MVS predicts that a Si dopant on a Li site (Si(Li)) (site 3 of 3) in TaLi7O6 (R3) (dopant: Si, 3.57%) has a calculated widest gap near the Fermi level of 2.285 eV and a calculated gap between filled and empty levels of 1.302 eV.
HISS gives a Fe dopant on a Cu site (Fe(Cu)) in orthorhombic ZnCu2GeS4 (1 out of 8) a calculated widest gap near the Fermi level of 1.664 eV, a calculated gap between filled and empty levels of 1.664 eV, a net spin moment of the cell of 3 μB and a largest spin moment on one atom of 2.720 μB. In experiments on undoped ZnCu2GeS4 (orthorhombic, Pmn21), the band gap is 2.2 eV.
HSE06 hybrid DFT predicts that In substituting for Cd (next to 1 S and 3 Se) in MgCd5S2Se4 (R3) (1 in 10) has a calculated widest gap near the Fermi level of 1.571 eV and a calculated gap between filled and empty levels of 0.000 eV.
HSE12s gives a S dopant on a F site (S(F)) (2-fold site) in CoYF5 (C2/c) (1 out of 20) (remark: doubtful) a calculated widest gap near the Fermi level of 2.595 eV.
r2SCAN0 predicts that a Ti dopant on a Hg site (Ti(Hg)) in stannite HgCu2SiTe4 (I-42m) (1 out of 4) (remark: doubtful) has a calculated widest gap near the Fermi level of 1.698 eV.
HISS predicts that neutral interstitial As (As(i)) in Ni2AgAsO6 (R3) (40 atoms per supercell) (remark: doubtful: a label or description may not fit the structure that was computed) has a calculated widest gap near the Fermi level of 2.379 eV and a calculated gap between filled and empty levels of 2.379 eV.
HISS predicts that a neutral vacancy on the Si sublattice (V(Si)) in MnTl2SiSe4 (I-42m) (32 atoms per supercell) (remark: not the ground state; doubtful) has a calculated widest gap near the Fermi level of 0.266 eV.
HSE06 hybrid DFT gives a vanadium dopant on an Ag site in chalcopyrite GaAgS2 (1 out of 8) a calculated widest gap near the Fermi level of 1.084 eV, a calculated gap between filled and empty levels of 0.262 eV, a net spin moment of the cell of 3.999 μB and a largest spin moment on one atom of 2.982 μB. When undoped GaAgS2 (chalcopyrite, I-42d) is measured, the band gap is 2.76 eV.
DFT-LDA predicts that AgBC4N4 (P-43m) has a calculated widest gap near the Fermi level of 4.406 eV and a calculated gap between filled and empty levels of 4.406 eV.
HSE06 hybrid DFT gives Sn substituting for Si in ilmenite-type ZnSiO3 (R-3) (7.14% Sn) a calculated widest gap near the Fermi level of 5.561 eV and a calculated gap between filled and empty levels of 5.561 eV.
r2SCAN+D4 predicts that CsRbTe (P4/nmm) has a calculated widest gap near the Fermi level of 2.254 eV and a calculated gap between filled and empty levels of 2.254 eV.
DD-PBE0 predicts that a Cu dopant on an Ag site (Cu(Ag)) in GaAgSeTe (I2_12_12_1) (dopant: Cu, 25%) (remark: doubtful: differences from other cells or methods may come from unequal k-meshes, smearings or other settings) has a calculated widest gap near the Fermi level of 0.995 eV and a calculated gap between filled and empty levels of 0.995 eV.
HSE06 hybrid DFT gives NaMgIrH6 (F-43m) a calculated widest gap near the Fermi level of 4.667 eV and a calculated gap between filled and empty levels of 4.667 eV.
HSE06 hybrid DFT predicts that a Ge dopant on an As site (Ge(As)) (next to 2 Al and 2 Ga) in ordered Ga0.75Al0.25As (P-4m2) (1 out of 16) has a calculated widest gap near the Fermi level of 1.393 eV and a calculated gap between filled and empty levels of 0.000 eV. Experiment gives Ga0.75Al0.25As (alloy, F-43m) a band gap of 1.81 eV (film, 300 K, direct, reflectivity).
r2SCAN meta-GGA gives S substituting for Se (site 4 of 8) in Cd4HgZn3Se8 (P3m1) (1 in 24) a calculated widest gap near the Fermi level of 0.652 eV and a calculated gap between filled and empty levels of 0.652 eV.
DD-r2SCANH predicts that a Ca dopant on a Mg site (Ca(Mg)) (4-fold site) in Mg2SiO4 (Cmc2_1) (1 out of 12) has a calculated widest gap near the Fermi level of 8.485 eV and a calculated gap between filled and empty levels of 8.485 eV. In the lab, undoped Mg2SiO4 (forsterite, Pnma) shows a band gap of 8.7 eV (300 K, normal-incidence specular reflectance).